Computed values

| formula | space group | case | theory | surface formation energy [J m⁻²] |
|---|---|---|---|---|
| LiSbN₂ | R3̄m | (101̄7)-oriented surface | DFT (r2SCAN) | 1.04 |
| NiRuSbO₆ | Cmmm | (010)-oriented surface | r2SCAN+U | 1.07 |
| Rb₂W₂O₃(O₂)₄·3H₂O | P1̄ | (011̄)-oriented surface | DFT (r2SCAN) | 0.14 |
| KTiTe₂ | R3̄m | (112̄0)-oriented surface | DFT (r2SCAN) | 0.31 |
| CrRu₃Si₂ | P3̄m1 | (0001)-oriented surface | DFT (r2SCAN) | 2.46 |
| BiGaO₃ | C2/c | (111̄)-oriented surface | DFT (r2SCAN) | 0.85 |
| Nb4Mn6NiBe | P-3m1 | (11-21) surface, no spin | DFT (PBEsol) | 3.42 |
| lautite (CuAsS) | Pnma | (100) surface | DFT (r2SCAN) | 0.46 |
| K₈Ag₂MoS₈ | P2/c | (100)-oriented surface | DFT (r2SCAN) | 0.14 |
| HgGa₂SnAs₄ | I4̄ | (102)-oriented surface | r2SCAN+rVV10 | 0.70 |
| In₂Ti₂O₇ | C2/m | (110)-oriented surface | DFT (r2SCAN) | 1.09 |
| phosphorus triiodide | P6₃ | (101̄2)-oriented surface | DFT (r2SCAN) | 0.04 |
| SbAsS3 | P21/c | (101) surface | r2SCAN+rVV10 | 0.24 |
| Ta₁₂W₁₂Os₅Au₃ | Im3̄ | (310)-oriented surface | DFT (r2SCAN) | 3.12 |
| BiSbSe₃ | P2₁/m | (201̄)-oriented surface | r2SCAN+rVV10 | 0.30 |
| MgTiTa₂N₄ | Pmma | (102)-oriented surface | DFT (r2SCAN) | 2.46 |
| MnFeGe | P3̄m1 | (112̄0)-oriented surface | DFT (r2SCAN) | 1.39 |
| Y2PdAs2 | P63/mmc | (30-38) surface | DFT (r2SCAN) | 1.31 |
| Cr₆CN₃ | R3 | (101̄4)-oriented surface | DFT (r2SCAN) | 1.81 |
| ordered CdTe₀.₅Se₀.₅ | P4̄m2 | (001)-oriented surface | r2SCAN+rVV10 | 0.50 |
| Hf₂MnCo | P4/mmm | (101)-oriented surface | DFT (r2SCAN) | 2.17 |
| LiLu(NO₃)₄ | P1 | (012)-oriented surface | DFT (r2SCAN) | 0.08 |
| ScCrO2 | P2/c | (11-1) surface | DFT (r2SCAN) | 0.84 |
| Ti₂BS | P6₃/mmc | (101̄1)-oriented surface | DFT (PBEsol) | 2.15 |
| ReB2-type MnB2 | P63/mmc | (10-11) surface | DFT (r2SCAN) | 2.82 |
| Tl₂RaGeTe₄ | P2₁/c | (111)-oriented surface | DFT (r2SCAN) | 0.22 |
| Ta₂NbMn₃ | P3̄m1 | (101̄3)-oriented surface, no spin | DFT (r2SCAN) | 3.38 |
| LiBiSe2 | R-3m | (10-17) surface | r2SCAN+rVV10 | 0.45 |
| Ba₄FeNbO₈ | P2₁/c | (100)-oriented surface | r2SCAN+U | 0.62 |
| Si2O3Se | Ima2 | (110) surface | DFT (r2SCAN) | 1.13 |
| GaTiTaO₆ | P4̄2₁m | (100)-oriented surface | DFT (r2SCAN) | 1.13 |
| high-pressure monoclinic niobium trisulfide | - | (001)-oriented surface | r2SCAN+rVV10 | 0.21 |